| Compound | Space group | Case | Theory | Remark | Result |
|---|---|---|---|---|---|
| short-circuited IrAl(001)/wz-Al₀.₆₇Sc₀.₃₃N(0001)/IrAl(001) heterostructure with each electrode terminated by its Ir plane | - | 8 cation planes thick, ordered alloy with zigzag chains of the rarer cation, CsCl-type IrAl strained to fit the film, abrupt single-domain model, polarized from bottom to top, with one N moved from the film's outermost layer into the electrode at the top interface, one per 83 Å², neutral cell, planes counted from the interface that the polarization points away from | r2SCAN+rVV10 | not checked against measurements; the electrode is strained by up to 5.7% | DOS at the Fermi level in cation layer 7 0.012 per eV per cation; DOS at the Fermi level in cation layer 8 0.048 per eV per cation |
| V₂AlC | P6₃/mmc, No. 194 | Ti diffusing by the vacancy mechanism, substitutional on the Al site, paired with V_Al | DFT-r2SCAN | this method missed its lab check; diffusion in real samples may be far faster | activation energy of diffusion with equilibrium vacancies, referenced to bulk Al 4.09 eV |
| individual B atom on the (211) surface of W | - | - | RPBE | not checked against measurements | Ead, free-atom reference (negative for exothermic adsorption) -6.007 eV |
| P(CH₃)₃ adsorbed on Al/Cu-terminated η2-CuAl(001) (axes b < c < a) | - | - | rev-vdW-DF2 | - | smallest bond length between P of the adsorbate and Al of the surface 2.44 Å; internal C-P bond length of the adsorbate 1.83 Å |
| HfZrO4 | Pc | Sr on Hf's site next to W on Hf's site, polar orthorhombic phase, Hf and Zr in alternate (001) planes, charge -2, spin 1, about C1 symmetry | r2SCAN on HSE06 geometries | - | total hafnium spin population 0.02 electrons; total oxygen spin population 0.43 electrons; total strontium spin population 0.00 electrons; total tungsten spin population 1.46 electrons; total zirconium spin population 0.08 electrons |
| amorphous In-Zn oxide (In:Zn = 1:5) | - | Zn atom (bonded to 4 O at 1.95 to 2.04 Å), defect-free, quenched sample 4 | DFT-r2SCAN | such values missed their lab check; a learned potential made the glass | ⁶⁷Zn NMR quadrupolar coupling parameter C_Q 18.1 MHz; asymmetry parameter η of the electric field gradient tensor 0.63 |
| monoclinic Ga₂O₃ | - | defect pair of a Ti dopant on a Ga site and a vacant Ga site (Ti_{Ga}–Va_{Ga}), charge +1, spin 1/2, on the Ga site with 4 O at a mean 1.84 Å and the Ga site with 4 O at a mean 1.84 Å, about C2 symmetry, nucleus: Ti with 6 O at 1.86 to 2.05 Å, part of the defect, 3.67 Å from the atom with the most spin | DFT-HSE06 | transition-metal guests' couplings missed their lab check; the ground state is unsure; may be spin-contaminated | smallest-magnitude principal value of the ⁴⁷Ti hyperfine tensor -3.23 MHz; intermediate-magnitude principal value of the ⁴⁷Ti hyperfine tensor -4.26 MHz; principal titanium-47 hyperfine parameter of greatest magnitude -4.27 MHz; core spin-polarisation contribution to the ⁴⁷Ti Fermi contact term 1.39 MHz |
| 2H-AlN | - | defect pair of a Hf dopant on an Al site and a N self-interstitial (Hf_{Al}–Nᵢ), lowest formation energy configuration for each q | DFT-HSE06 | not checked against measurements | P_min (q = 0), lowest principal value of the elastic dipole tensor Pij (P > 0 for expansion) 12.2 eV; median of the three elastic dipole tensor eigenvalues for the defect with charge 0 (positive when the crystal tends to expand) 28.2 eV; elastic dipole tensor, max. principal value (q = 0, > 0 for expansion) 28.9 eV |
| ZrSSe on GaSe with the Se plane at the interface (Se-Zr-S upward), AbbA BaC stacking | - | site order bottom to top, uppercase = anion, coherently strained layers | rev-vdW-DF2 | not checked against measurements; sensitive to the choice of valence shells | interlayer gap Δz between the interfacial atomic planes 3.203 Å |
| reaction of HF with the gallium silicate model compound Ga(OH)₂(H₂O)-OSi(OH)₃ to break the Ga–O bond under aqueous conditions | - | 3 additional explicit water molecules, 1 M etchant, pathway in which the metal first binds the incoming group | LC-ωPBE-D3(BJ)/SMD//B3LYP-D4 | this method missed its lab check; includes the metal's uptake of water; the metal may hold too few waters; forms with a further bridge, which can be much lower, were left out | reactant-complex free energy at 25 °C, referenced to the free reactants -11.6 kJ mol⁻¹; relative Gibbs energy of TS1 (Ga-F formation, 25 °C, separated reactants taken as zero) 15.5 kJ mol⁻¹; G(first intermediate) − G(separated reactants) at 25 °C (intermediate with the bond intact and a new non-water group on the metal) -27.6 kJ mol⁻¹; free energy of the hydrogen-transfer transition state TS2 with respect to the isolated reactants at 25 °C 0.4 kJ mol⁻¹; ΔG(IM2) relative to isolated reactants (bond unbroken, new metal-bound group other than H₂O, T = 25 °C) -8.7 kJ mol⁻¹; ΔG(TS3, Ga–O cleavage) vs. separated reactants at 25 °C 6.2 kJ mol⁻¹ |
| OH-terminated m-HfO₂(1̄11) (terminal OH: 2.3 nm⁻², bridging OH: 2.3 nm⁻²) | - | Cl atom (in Cl3HMoO; bonded to Mo) of the adsorbed product of the step O-MoCl4* + H2O → O-MoCl3(OH)* + HCl (earlier: MoCl5 binds at O-H and loses Cl as HCl), θ = 0.76 nm⁻² | PBEsol ΔSCF on r2SCAN+rVV10 geometries | its lab check passed, but had no case like this; the product may have lower forms | Cl 2p3/2 core ionization energy (relative to the vacuum level of the surface with no adsorbate, calibrated using one experimental peak) 203.69 eV |
| gaseous TeO2Cl2 | - | name: dichlorodioxotellurium | G0W0@ωB97X-D3(BJ)//ωB97X-D3(BJ) | - | BE of occupied level 1 (levels counted from the highest, degeneracies grouped) 12.0 eV |